{"compound": "the reaction cyclo[CH(O)CH2CH2CHCHCH]* → cyclo[CH(O)CH2CHCHCHCH]* + H* on Ru(10-15)", "method": "harmonic transition-state theory on optB88-vdW//rev-vdW-DF2", "remark": "the same calculation in rev-vdW-DF2 missed its lab check on barriers", "log10 k_fwd (s⁻¹) at 200 °C": 11.0, "log10 k_fwd (s⁻¹) at 300 °C": 11.4, "log10 k_fwd (s⁻¹) at 400 °C": 11.7, "300 °C reverse rate constant per site at unit coverages, log10(k/s⁻¹)": 6.7}
{"compound": "amorphous InGaZnO4 (a-InGaZnO4)", "system": "O atom (bonded to 1 In and 2 Ga; 3.57 Å from the defect) at interstitial H (charge -1; as a hydroxyl; nearest metals Zn at 2.4 Å, Ga at 2.5 Å, Ga at 2.5 Å, In at 2.7 Å and Zn at 3.2 Å)", "method": "LAK on r²SCAN geometries", "remark": "such values missed their lab check; a learned potential made the glass; metals trap two of the electrons, and in HSE06 such forms are almost never as stable as charge +1; includes a lasting rearrangement of the glass", "¹⁷O quadrupolar coupling constant C_Q [MHz]": 3.86}
{"compound": "amorphous SiO2 with 4.1 OH per nm²", "system": "reaction O-H* + Ru(dmbd)(CO)3 → O-Ru(CO)3(dmbd·H)* (Ru(dmbd)(CO)3 = tricarbonyl(2,3-dimethylbutadiene)ruthenium) at a full inhibitor layer of trimethoxy(propyl)silane (bound by Si(nPr)(OMe)3 + H* → SiC5H13O2* + CH4O; 2.8 per nm²), less one molecule per cell,, 1.45 nm² cell, gas at 10 Pa", "method": "transition-state theory on ωB97M-V//r²SCAN+rVV10", "remark": "not checked against measurements; an unconfirmed saddle; one patch of a glass that a learned potential made; the product can fall back, so it assumes a further step that takes 1 s; the slab has a lower form; with estimated vibrations", "log10 of the net rate per site in s⁻¹ at 150 °C, for this reaction in the absence of competing ones": -19.1, "log10 of the net rate per site in s⁻¹ at 250 °C, for this reaction in the absence of competing ones": -18.6, "log10 of the net rate per site in s⁻¹ at 350 °C, for this reaction in the absence of competing ones": -18.2}
{"compound": "a free-standing (101) film of 8 cation layers cut from polar orthorhombic (Pca21) HfO2", "system": "polar axis c, 1×2 cell, with 1 × (O²⁻ added on the positive face and O²⁻ taken off on the negative face) per 73 Å² cell", "method": "PBEsol on r²SCAN+rVV10 geometries", "remark": "not checked against measurements", "specific surface energy (mean of both faces) [J m⁻²]": 1.78, "energy with respect to the bulk monoclinic (P21/c) phase [meV per cation]": 565.6, "bulk energy of the parent phase with respect to monoclinic P21/c bulk [meV per cation]": 60.0, "formation energy per surface charge pair, referenced to the bare film (negative values are favorable) [eV]": -1.719, "vacuum level step across the film (positive-polarization side minus negative-polarization side) [eV]": 0.57}
{"compound": "gas-phase reaction WOF4 + SiH4 → W(O)HF3 + SiH3F", "method": "transition-state theory on r²SCAN-D4//PBE0-D3(BJ)", "remark": "not checked against measurements", "log10 k_eff (s⁻¹) per molecule at 100 Pa co-reactant pressure and 200 °C": -7.7, "log10 k_eff (s⁻¹) per molecule at 100 Pa co-reactant pressure and 300 °C": -5.8, "log10 k_eff (s⁻¹) per molecule at 100 Pa co-reactant pressure and 400 °C": -4.5}
{"compound": "diamond cubic Si", "space_group": "Fd-3m, no. 227", "system": "gold in an interstitial position, spin state with total moment 1 μB for defect charge 0 and 0 μB for defect charge -1, metastable form of the defect at charge 0", "method": "HISS", "remark": "one charge is never the lowest (negative U)", "configuration coordinate displacement ΔQ for the 0/-1 transition [amu^½ Å]": 23.58, "maximum atomic displacement between charge states 0 and -1 [Å]": 1.58}
{"compound": "reaction 2 MoOF4(g) + 3 H2(g) → Mo(s) + MoO2F2(g) + 6 HF(g)", "method": "CCSD(T) with measured sublimation enthalpies", "reaction enthalpy ΔH at T = 298 K [eV]": -0.16}
{"compound": "one adsorbed Rh atom at a B-type step (triangular microfacet) of Rh(111) with an alternating Rh–W step edge", "method": "transition-state theory on r²SCAN+rVV10 with PBEsol's prefactor", "remark": "this method missed its lab check on barriers; the slab's magnetism may be an artefact; the added element's arrangement is assumed", "hopping rate per path along the step edge, at its foot, at 25 °C [s⁻¹]": 1.7e-06, "hopping rate per path along the step edge, at its foot, at 100 °C [s⁻¹]": 0.0074, "hopping rate per path along the step edge, at its foot, at 250 °C [s⁻¹]": 100, "hopping rate per path along the step edge, at its foot, at 400 °C [s⁻¹]": 21000}